DFT results

When a Ga atom (with a share of the trapped electrons; neighbours O at 1.91, 1.94 and 1.95 Å; nearest metal In at 2.72 Å; 3.99 Å from the defect) at an O vacancy holding one H (charge -1; as H on metal; the missing O was bonded to 2 In and 1 Ga; nearest metals Ga at 1.9 Å, In at 2.1 Å, In at 2.3 Å, In at 3.2 Å and Ga at 3.3 Å) in amorphous In-Ga oxide (In:Ga = 2:1) is calculated with DFT (r2SCAN) (remark: such values missed their lab check; a learned potential made the glass; metals trap two of the electrons, and in HSE06 such forms are almost never as stable as charge +1), the quadrupole coupling C_Q of ⁷¹Ga is -19.3 MHz and the field-gradient asymmetry η is 0.83. We ran r2SCAN ΔSCF on HSE06 geometries on an O atom (bonded to 2 Ga at 1.85 to 1.89 Å and 1 Zn at 2.05 Å; 4.7 Å from the defect's centre; 1.0 Å into the amorphous InGa3Zn2O8 from the interface) at N on O's site with added H (charge 0; 1.0 Å into the amorphous InGa3Zn2O8 from the interface) in a stack of a-Al$_2$O$_3$-coated a-InGa$_3$Zn$_2$O$_8$ (remark: atoms' shifts narrowly missed their lab check; one small model of the interface) and found that its core-level O 1s binding-energy shift (relative to the same atom without the defect) is 0.01 eV. We ran DFT (r2SCAN) on a Ga atom (bonded to 5 O at 1.91 to 2.06 Å) in a-Ga-Zn-O (cation ratio Ga:Zn = 5:1) (sample 4, generated by quenching, no defect introduced) (remark: such values missed their lab check; a learned potential made the glass) and found that its quadrupole coupling C_Q of ⁷¹Ga is -5.7 MHz and its field-gradient asymmetry η is 0.39. We ran r2SCAN+rVV10 on the reaction O-H* + W(NtBu)2(NMe2)2 → O-W(NtBu)2(NMe2)* + HNMe2 (first ligand exchange) on hydroxylated m-HfO$_2$(-111), OH_t = 2.3 nm⁻² and OH_br = 2.3 nm⁻² (t = terminal, br = bridging) (surface cell area 1.31 nm²) and found that its Bader charge of the reacting H atom at the transition state is 0.56 e, its Bader charge of the reacting W atom at the transition state is 2.54 e and its Bader charge of the reacting N atom at the transition state is -1.19 e.